Simulation summary

- tetragonal intermetallic CrRh(110) (#123), 5.5-Å-thick slab: DFT-r2SCAN mean distance to the nearest neighbour 2.608 Å, distance between the film's outermost nuclei 4.167 Å, shortest distance between two atoms 2.605 Å
- tetragonal intermetallic Zr2AgIn(110) (#123), 8.8-Å-thick slab: DFT-r2SCAN mean distance to the nearest neighbour 2.973 Å, distance between the film's outermost nuclei 7.017 Å, shortest distance between two atoms 2.906 Å
- monoclinic intermetallic CoAg3Cu2(100) (#12), 12.3-Å-thick slab: DFT-r2SCAN mean distance to the nearest neighbour 2.586 Å, distance between the film's outermost nuclei 11.17 Å, shortest distance between two atoms 2.476 Å
- cubic KBaHgSb (potassium barium mercury antimonide) (#216), (110) slab, 5.8-Å-thick slab: DFT-HSE06 mean distance to the nearest neighbour 3.482 Å, distance between the film's outermost nuclei 3.975 Å, shortest distance between two atoms 3.367 Å
- MgTi4Rh5 (P4/mmm), (110) surface, 8.8 Å film: DFT-r2SCAN mean distance to the nearest neighbour 2.544 Å, distance between the film's outermost nuclei 7.066 Å, shortest distance between two atoms 2.396 Å
- RuIr2Si2 (P-3m1), (11-20) surface, 11.9 Å film: DFT-r2SCAN mean distance to the nearest neighbour 2.388 Å, distance between the film's outermost nuclei 9.871 Å, shortest distance between two atoms 2.354 Å
- rhombohedral intermetallic TaCo2Ni(0001) (#166), 18.5-Å-thick slab: DFT-PBEsol mean distance to the nearest neighbour 2.477 Å, distance between the film's outermost nuclei 16.47 Å, shortest distance between two atoms 2.420 Å
- orthorhombic intermetallic YCu2Zn(100) (#62), 6.8-Å-thick slab: DFT-r2SCAN mean distance to the nearest neighbour 2.525 Å, distance between the film's outermost nuclei 5.766 Å, shortest distance between two atoms 2.443 Å
- L21 TiMn2Ge(110), 8.2-Å-thick slab: DFT-PBEsol (remark: doubtful) mean distance to the nearest neighbour 2.458 Å, distance between the film's outermost nuclei 6.412 Å, shortest distance between two atoms 2.440 Å
- rhombohedral Pb2Cd2SnSe5 (lead cadmium tin selenide) (#166), (11-20) slab, 6.3-Å-thick slab: DFT-r2SCAN mean distance to the nearest neighbour 2.697 Å, distance between the film's outermost nuclei 4.513 Å, shortest distance between two atoms 2.534 Å
- tetragonal intermetallic Sr8Ag(001) (#139), 4.4-Å-thick slab: DFT-r2SCAN mean distance to the nearest neighbour 3.654 Å, distance between the film's outermost nuclei 2.719 Å, shortest distance between two atoms 3.255 Å
- Sr2AgAl (P21/m), (010) surface, 9.3 Å film: DFT-r2SCAN mean distance to the nearest neighbour 2.953 Å, distance between the film's outermost nuclei 7.131 Å, shortest distance between two atoms 2.543 Å